monoclinic CoP₂ [P2₁/c], self-trapped hole by r²SCAN (remark: no self-trapped carrier was found) -> trapping energy E_trap 0.00 eV
monoclinic ZnSr₂SbP [P2₁/m], self-trapped hole by r²SCAN+rVV10 (remark: no self-trapped carrier was found) -> trapping energy E_trap 0.00 eV
monoclinic Zn₂MgSe₃ [Cc], self-trapped hole by r²SCAN (remark: no self-trapped carrier was found) -> trapping energy E_trap 0.00 eV
rhombohedral Cd₂HgO₃ [R3̄m], self-trapped hole by r²SCAN (remark: no self-trapped carrier was found) -> trapping energy E_trap 0.00 eV
GaAlF6 [R-3], self-trapped hole by r²SCAN -> trapping energy E_trap 1.74 eV, energy level above the valence band maximum 4.12 eV, structural distortion energy ΔE_dist 2.38 eV, barrier height for site-to-site hopping 0.20 eV
hexagonal CuY₃GeSe₇ [P6₃], self-trapped hole by r²SCAN -> trapping energy E_trap 0.01 eV, energy level above the valence band maximum 0.26 eV, structural distortion energy ΔE_dist 0.25 eV
tetragonal ordered Mg₀.₅Zn₀.₅Te [P4̄m2], self-trapped hole by r²SCAN+rVV10 (remark: no self-trapped carrier was found) -> trapping energy E_trap 0.00 eV
α-Bi₂Te₃, self-trapped hole by r²SCAN+rVV10 (remark: no self-trapped carrier was found) -> trapping energy E_trap 0.00 eV